formula, symmetry, functional, C_abs/V of a small sphere in water (400–700 nm) [μm²/μm³], C_abs/V of a small sphere in water (700–1350 nm) [μm²/μm³]
YPb3, Pm-3m, r2SCAN, 13, 2.8
Cr2AlB6, P6/mmm, r2SCAN, 16, 5.0
Sc2HfP, Cmcm, r2SCAN, 17, 6.1
NdCoGe, P4/nmm, r2SCAN, 15, 6.2
Na8BaSr3, P3m1, r2SCAN, 111, 4.6
RhP, Pnma, r2SCAN, 9.3, 6.4
CaNi4Ag, F-43m, r2SCAN, 19, 5.1
LuScNi4, F-43m, r2SCAN, 16, 3.8
Hf8Zn2C3N3, P-3m1, r2SCAN, 20, 5.6
Sc6SnS4, Cmcm, r2SCAN, 31, 6.8
Sr5MgGa4, P4/mmm, r2SCAN, 32, 5.9
ZnGa4Al4, I4/mmm, r2SCAN, 2.0, 0.71
Sr2Ca2Zn, I4/mmm, r2SCAN, 61, 6.1
Ni7SnP2, I4/mmm, r2SCAN, 21, 5.2
Hf4C2BiSe, P-6m2, r2SCAN, 19, 5.4
NiV2S4, Fd-3m, r2SCAN, 14, 9.9
CaCu4Ga, P-6m2, r2SCAN, 30, 2.7
Sn2GeTe3, Immm, r2SCAN+rVV10, 7.0, 1.4
Pd3Ge, Pm-3m, r2SCAN, 9.6, 2.1
Y2Ni4PdAs3, P-4m2, r2SCAN, 19, 6.3
V2NiAu, P4/mmm, r2SCAN, 11, 4.5
Rh2AuAl, P4/mmm, r2SCAN, 16, 5.6
CaGaAl2, Pnma, r2SCAN, 10, 4.6
Mg5Ag4Al, P4/mmm, r2SCAN, 8.9, 2.4